{"compound": "trigonal Ge2Sc2O5", "space_group": "#164", "method": "rVV10", "frequency of the lowest Γ-point optical mode (negative values denote imaginary frequencies) [cm-1]": -149.7}
{"compound": "MnCoPd", "space_group": "I4mm", "method": "MACE-MPA-0 (machine-learned potential)", "remark": "doubtful: it relaxed to a cell whose proportions differ from the given one's by over 8%", "frequency of the lowest Γ-point optical mode (negative values denote imaginary frequencies) [cm-1]": 121.6}
{"compound": "Co2Si", "space_group": "Fm-3m", "method": "PET-OMat-S (machine-learned potential)", "frequency of the lowest Γ-point optical mode (negative values denote imaginary frequencies) [cm-1]": 236.6}
{"compound": "orthorhombic Mg3Zn4O7 (magnesium zinc oxide)", "space_group": "#44", "method": "rigid-ion Morse (force field)", "frequency of the lowest Γ-point optical mode (negative values denote imaginary frequencies) [cm-1]": 50.54}
{"compound": "rhombohedral InAlN2 (indium aluminum nitride)", "space_group": "#160", "method": "PBEsol", "frequency of the lowest Γ-point optical mode (negative values denote imaginary frequencies) [cm-1]": 139.3}
{"compound": "3R-MoSSe", "system": "+1% uniaxial strain along [11-20]", "method": "PBE+D3(BJ)", "frequency of the lowest Γ-point optical mode (negative values denote imaginary frequencies) [cm-1]": 205.2}
{"compound": "Rh3Ge", "space_group": "Pm-3m", "method": "PBE", "frequency of the lowest Γ-point optical mode (negative values denote imaginary frequencies) [cm-1]": 103.9}
{"compound": "cubic Sr3SbCl3", "space_group": "#221", "method": "PET-OMat-S+D3(BJ) (machine-learned potential)", "frequency of the lowest Γ-point optical mode (negative values denote imaginary frequencies) [cm-1]": 45.30}
{"compound": "tetragonal MgCd2S3 (magnesium cadmium sulfide)", "space_group": "#119", "method": "PBE", "frequency of the lowest Γ-point optical mode (negative values denote imaginary frequencies) [cm-1]": 52.32, "relative permittivity εr (electronic contribution, averaged over directions)": 5.299}
{"compound": "orthorhombic KLaHf2O6 (potassium lanthanum hafnium oxide)", "space_group": "#25", "method": "MACE-MPA-0 (machine-learned potential)", "frequency of the lowest Γ-point optical mode (negative values denote imaginary frequencies) [cm-1]": 42.72}
{"compound": "tetragonal intermetallic NiCoPtAl3", "space_group": "#99", "method": "PET-OMat-S (machine-learned potential)", "frequency of the lowest Γ-point optical mode (negative values denote imaginary frequencies) [cm-1]": 76.43}
{"compound": "hexagonal Mn2InSb (manganese indium antimonide)", "space_group": "#187", "method": "SevenNet-l3i5 (machine-learned potential)", "frequency of the lowest Γ-point optical mode (negative values denote imaginary frequencies) [cm-1]": 47.63}
{"compound": "monoclinic ZrTaMoSi6 (zirconium tantalum molybdenum silicide)", "space_group": "#3", "method": "PET-OMAD-S (machine-learned potential)", "frequency of the lowest Γ-point optical mode (negative values denote imaginary frequencies) [cm-1]": 126.3}
{"compound": "monoclinic HfWO4 (hafnium tungsten oxide)", "space_group": "#4", "method": "PBE", "frequency of the lowest Γ-point optical mode (negative values denote imaginary frequencies) [cm-1]": 109.3}
{"compound": "orthorhombic MgCdF4 (magnesium cadmium fluoride)", "space_group": "#65", "system": "+3% biaxial strain in the (010) plane, other dimensions held", "method": "LDA", "frequency of the lowest Γ-point optical mode (negative values denote imaginary frequencies) [cm-1]": 67.54}
{"compound": "trigonal CdHgSeTe", "space_group": "#156", "method": "PBE", "frequency of the lowest Γ-point optical mode (negative values denote imaginary frequencies) [cm-1]": 25.14}
{"compound": "orthorhombic Y2ScInN4 (yttrium scandium indium nitride)", "space_group": "#47", "method": "PBE", "frequency of the lowest Γ-point optical mode (negative values denote imaginary frequencies) [cm-1]": 50.62}
{"compound": "orthorhombic LiCrNbO4 (lithium chromium niobium oxide)", "space_group": "#74", "method": "MACE-MPA-0 (machine-learned potential)", "remark": "doubtful: it relaxed to a cell whose proportions differ from the given one's by over 8%", "frequency of the lowest Γ-point optical mode (negative values denote imaginary frequencies) [cm-1]": -79.75}
{"compound": "hexagonal Sb3NTe3", "space_group": "#189", "method": "PBE", "frequency of the lowest Γ-point optical mode (negative values denote imaginary frequencies) [cm-1]": -74.84}
{"compound": "perovskite BaZrS3", "space_group": "Pnma", "system": "+2% biaxial strain in the (100) plane", "method": "PBEsol", "frequency of the lowest Γ-point optical mode (negative values denote imaginary frequencies) [cm-1]": 46.20}
{"compound": "rhombohedral InAl4P5 (indium aluminum phosphide)", "space_group": "#160", "system": "-1% uniaxial strain along [0001]", "method": "PBE", "frequency of the lowest Γ-point optical mode (negative values denote imaginary frequencies) [cm-1]": 53.18, "relative permittivity εr (electronic contribution, averaged over directions)": 8.581, "static refractive index n(0) averaged over directions": 2.929}
{"compound": "tetragonal In5PAs4", "space_group": "#82", "system": "+2% biaxial strain in the (001) plane", "method": "SevenNet-0 (machine-learned potential)", "frequency of the lowest Γ-point optical mode (negative values denote imaginary frequencies) [cm-1]": 58.15}
{"compound": "tetragonal CdHgSe2 (cadmium mercury selenide)", "space_group": "#115", "method": "WC", "frequency of the lowest Γ-point optical mode (negative values denote imaginary frequencies) [cm-1]": 25.72}
{"compound": "MoTiS4", "space_group": "P-4m2", "method": "PET-OMat-S (machine-learned potential)", "frequency of the lowest Γ-point optical mode (negative values denote imaginary frequencies) [cm-1]": -93.23}